crystal  space group  system  method  remark  result
a-Al2O3 (7.2 OH/nm²)  -  O atom (bonded to C and Hf, and to Al of the surface; O-C 1.42 Å, O-Hf 2.33 Å, O-surface Al 1.85 Å) of intact adsorbed Hf(OMe)4, coverage 0.90 per nm²  HSE06 ΔSCF on r2SCAN+rVV10 geometries  not checked against measurements; one small patch, and a learned potential made the glass; the surface is metastable, as it has a lower form; partly dissociated, with a bond stretched by over 18%; a bond of the surface opens  O 1s CLS vs. the central O of C–O–Hf in gaseous Hf(OMe)4 -0.30 eV
borophosphosilicate glass with a 3:2:14 molar ratio of boron to phosphorus to silicon (model composition Si28B6P4O75)  -  reaction P=O + HF → P(F)-OH of one molecule with one P=O bond, at one 1.45 Å bond picked as typical, with the attacked P bonded to O at 1.45, O at 1.54, O at 1.57 and O at 1.60 Å, and the double bond's O to 1 P  r2SCAN+rVV10  barely checked against measurements; the glass is a bond-switching model; other bonds change too; probably about 0.2 eV too low, to judge by coupled cluster on molecules; the highest of 2 saddles  TS energy (relative to the isolated molecule and bare glass) 0.28 eV; reaction barrier measured from the molecule's most stable state beside the bond 0.56 eV
the reaction W((CH3)3CN)(N(CH3)2)* → W((CH3)3CN)* + N(CH3)2* on Si-terminated tetragonal WSi2(112)  -  -  RPBE//rev-vdW-DF2  -  transition-state energy relative to the adsorbed reactant 0.27 eV
Ru(C2H5)Cl(CO)3(ads) → RuCl(CO)3(ads) + C2H5(ads) on Ru(0001)  -  -  harmonic transition-state theory on RPBE//rev-vdW-DF2  a ligand is bound by another atom than usual; only an estimate, as no saddle converged  200 °C forward rate constant, log10(k/s⁻¹) -1.4; 300 °C forward rate constant, log10(k/s⁻¹) 1.2; 400 °C forward rate constant, log10(k/s⁻¹) 3.0
Co  Fm-3m  free-standing 1.21 nm thick (100) film, 7 atomic layers, 300 K, current along [011], by projection on atomic spheres  PBEsol  -  fraction of the ballistic conductance carried by layer 1 from the top 15.5 %; fraction of the ballistic conductance carried by layer 2 from the top 13.5 %; fraction of the ballistic conductance carried by layer 3 from the top 14.4 %; fraction of the ballistic conductance carried by layer 4 from the top 13.1 %
an isolated pair of neutral Cd atoms  -  lowest electronic state found, spin-unrestricted  scalar-relativistic ωB97M-V  unlike r2SCAN's  net unpaired electron count at an internuclear distance of 0.6 Å 2
W_2 cluster on α-cristobalite SiO2(101) with 4.9 Si-CH3 groups per nm²  -  lowest form found, unreacted with the surface  rev-vdW-DF2  the same calculation in r2SCAN+rVV10 missed its lab check  E/atom above the bulk metal 5.82 eV; average binding energy per atom of the supported cluster, free-atom reference (positive = bound) 2.91 eV
gas-phase reaction As(NHtBu)3 → As(NHtBu)2 + NHtBu  -  -  a collision-limit estimate on r2SCAN-D4//PBE0-D3(BJ)  not checked against measurements  common logarithm of an upper bound on the high-pressure-limit rate constant in s⁻¹ at 200 °C -5.4; common logarithm of an upper bound on the high-pressure-limit rate constant in s⁻¹ at 300 °C -0.7; common logarithm of an upper bound on the high-pressure-limit rate constant in s⁻¹ at 400 °C 2.7
gas-phase dissociative attachment (e + Fe(OH)2 → OH⁻ + Fe(OH))  -  -  CCSD(T)//ωB97X-D3(BJ)  not checked against measurements; a ground state's spin is unsure  minimum energy thermochemically required for the reaction at 0 K 2.86 eV
amorphous InGaZnO4 (cooled at 3 K/ps)  -  In atom (bonded to 6 O; to 5 O without the defect; 3.10 Å from the defect) at an O vacancy holding one H (charge +1; as H on metal; the missing O was bonded to 3 In and 1 Zn; nearest metals Zn at 2.0 Å, In at 2.0 Å, In at 2.7 Å, In at 3.1 Å and Ga at 3.3 Å)  r2SCAN  not checked against measurements; a learned potential made the glass; without the cell's charged background, about 0.2 eV higher per unit of positive charge; with the core hole its sign may differ  In 1s binding energy shift without final-state effects, relative to the In average in the defect-free film -0.11 eV; defect-induced initial-state shift in the In 1s binding energy of the same atom 0.16 eV
a-Ta2O5 (4.7 OH/nm²)  -  reaction O-H* + Ru(tmm)(CO)3 → O-Ru(CO)3(tmm·H)* (Ru(tmm)(CO)3 = tricarbonyl(trimethylenemethane)ruthenium) at a full inhibitor layer of acetic acid (bound by AcOH + OH* → C2H3O2* + H2O; 3.9 per nm²), less one molecule per cell,, 1.27 nm² cell  r2SCAN+rVV10  not checked against measurements; one patch of a glass that a learned potential made; the slab has a lower form  energy of the transition state with respect to the separated reactants 0.02 eV; activation barrier from the adsorbed state 1.18 eV; increase in TS energy caused by the inhibitor, relative to the uninhibited surface, each at its best site -0.24 eV; reaction energy with the products still adsorbed, referenced to the separated reactants -0.78 eV
bare Cu(111)  -  reaction RuCp2 → Ru(C5H5)* + C5H5* (RuCp2 = bis(cyclopentadienyl)ruthenium), 0.88 nm² cell  rev-vdW-DF2//r2SCAN+rVV10  not checked against measurements  reaction energy with the products still adsorbed, referenced to the separated reactants -0.12 eV
pristine TiN(100)  -  F atom (bonded to Si, and to Ti of the surface; one of 4 alike) of intact adsorbed SiF4, coverage 0.86 per nm²  r2SCAN ΔSCF on r2SCAN+rVV10 geometries  not checked against measurements  chemical shift of the fluorine 1s binding energy relative to fluorine bonded to silicon in SiF4 vapour, corrected by adding the work function of the adsorbate-free surface -4.69 eV; initial-state F 1s chemical shift referenced to Si-bonded F in the free SiF4 molecule, after adding the surface's pre-adsorption work function -1.69 eV; final-state term of ΔBE(F 1s) vs. F bonded to Si in gas-phase SiF4, after adding the work function Φ of the adsorbate-free surface -3.00 eV
a-Si3N4 surface bearing 4.3 NH2 groups and 4.3 NH groups per nm²  -  tris(tert-butoxy)(hydroxy)silane adsorbed, 1.16 nm² cell, gas at 10 Pa  transition-state theory on r2SCAN+rVV10  not checked against measurements; crowded by its periodic images; one patch of a glass that a learned potential made; the slab has a lower form  log10(equilibrium coverage) of the molecularly adsorbed species at 250 °C, as a fraction of sites and with reactions neglected -2.4
Mo interstitial in a-Al2O3  -  mean over cells' lowest sites  DD-PBE0 on r2SCAN geometries  not checked against measurements; a learned potential made the glass  (+4/+3) transition level above the valence band 2.74 eV
SiH2CH3* → SiHCH3* + H* on the Si-terminated TaSi2(10-12) surface  -  -  harmonic transition-state theory on r2SCAN+rVV10//rev-vdW-DF2  the same calculation in rev-vdW-DF2 missed its lab check on barriers; further bonds break past the saddle  200 °C forward rate constant, log10(k/s⁻¹) 13.0; 300 °C forward rate constant, log10(k/s⁻¹) 13.1; 400 °C forward rate constant, log10(k/s⁻¹) 13.1
SiClOCH(CH3)2* → CH3CH(CH3)O* + SiCl* on TiSi2(021) (C49, Si-term., a < c < b)  -  -  r2SCAN+rVV10//rev-vdW-DF2  not checked against measurements  surface reaction energy ΔE, each adsorbate in its own cell -0.70 eV
one Ti atom on suspended single-layer 1H-NbS2 with two vertically aligned S vacancies, one per face  -  -  rev-vdW-DF2  not checked against measurements; a trap on the path costs more to leave  cross-layer diffusion barrier starting at the landing site 1.79 eV
VCl5  P-1  -  rev-vdW-DF2  has imaginary modes  minimum Cl-Cl distance 3.127 angstrom; shortest chlorine-vanadium distance 2.158 angstrom
[Ta(SO4)2(OH)(H2O)3] in aqueous solution  -  dodecahedral, singlet, ligand bound by 4 sulfuryl O; ligand, in any protonation state: sulfate  ωB97M-V/SMD//B3LYP-D4 with no outer waters  -  HOMO eigenvalue -10.852 eV; E(LUMO) (may correspond to a diffuse state) 0.068 eV; continuum solvation free energy ΔG_solv -407.1 kJ/mol; dipole moment 29.68 D
MoO(NH3)Cl* on the Mo/N-terminated β-Mo2N(001) surface  -  -  optB88-vdW//rev-vdW-DF2  the same calculation in rev-vdW-DF2 missed its lab check  formation energy relative to Mo(s), HCl(g), NH3(g), H2O(g) and H2(g) -3.79 eV
gas-phase dissociative electron attachment e⁻ + Te(NHMe)2 → Te(NHMe)⁻ + NHMe  -  -  r2SCAN-D4//ωB97X-D3(BJ)  not checked against measurements  minimum energy thermochemically required for the reaction at 0 K 0.31 eV
clean strained Si(001)-(2×1), ε∥ = −3.0%  -  reaction Pb (adatom) + Si (top layer) → Pb (top layer) + Si (adatom) (an adatom's exchange into the top layer), 2.22 nm² cell  HSE06-D3(BJ)//r2SCAN+rVV10  not checked against measurements; a structure isn't fully relaxed  activation energy 1.56 eV; backward reaction barrier 1.10 eV
amorphous In-Ga-Zn oxide (In:Ga:Zn = 1:4:1)  -  O atom (bonded to 2 In and 1 Ga; 3.32 Å from the defect) at interstitial H (charge -1; as a hydroxyl; nearest metals Ga at 2.4 Å, In at 2.4 Å, Ga at 2.6 Å, Ga at 2.7 Å and Ga at 3.3 Å)  HSE06 on r2SCAN geometries  such values missed their lab check; a learned potential made the glass; metals trap two of the electrons, and in HSE06 such forms are almost never as stable as charge +1; includes a lasting rearrangement of the glass  C_Q(¹⁷O) 5.60 MHz